HSE06 hybrid DFT gives Ir2BaO6 (space group P-31m, trigonal) (remark: doubtful: it includes the strain energy of another functional's geometry) a heat of formation of -1.19 eV/atom.
mBEEF predicts that BaNa2SiTe4 (space group I-42m, tetragonal) has a heat of formation of -1.02 eV/atom.
r2SCAN+D3(BJ)-ATM predicts that Sr2Cd2In6O12Te (space group Fmm2) (remark: doubtful: it includes the strain energy of another functional's geometry) has a heat of formation of -1.70 eV/atom.
GGA-PBEsol gives GaPd2Mg (space group P4/mmm, tetragonal) a heat of formation of -0.69 eV/atom.
GGA-PBEsol predicts that Be4NaSb3 (space group R-3m, rhombohedral) has a heat of formation of 0.14 eV/atom.
GGA-PBEsol gives Ba2OS (space group R-3m) a heat of formation of -2.32 eV/atom.
PET-OMat-S (machine-learned potential) gives AlNaSeS (space group C2, monoclinic) a heat of formation of -1.12 eV/atom.
GGA-PBEsol gives WZn2MgN4 (space group I-42m, tetragonal) a heat of formation of -0.54 eV/atom.
rev-vdW-DF2 predicts that AuRuZrSc (space group P4mm, tetragonal) (remark: doubtful: it includes the strain energy of another functional's geometry) has a heat of formation of -0.67 eV/atom.
r2SCAN meta-GGA predicts that ordered Rb2S0.5Te0.5 (space group R-3m, rhombohedral) has a heat of formation of -1.20 eV/atom.
PET-OMAD-S (machine-learned potential) predicts that V2ZrScSb2 (space group I4mm, tetragonal) has a heat of formation of -0.52 eV/atom.
rMS-RPBEl gives RhCdTlBr6 (space group P312, trigonal) a heat of formation of -0.62 eV/atom.
GGA-PBEsol gives AuNa4IBrCl (space group P2/m, monoclinic) a heat of formation of -1.20 eV/atom.
AM05 predicts that BiCdCaK2Sb (space group I212121, orthorhombic) (remark: doubtful: it includes the strain energy of another functional's geometry) has a heat of formation of -0.57 eV/atom.
RPA@r2SCAN gives AlRb2H5 (space group P4/mmm, tetragonal) a heat of formation of -0.32 eV/atom.
DFT-LDA predicts that V2NbTa2 (space group Amm2, orthorhombic) (remark: doubtful: it includes the strain energy of another functional's geometry) has a heat of formation of 0.05 eV/atom.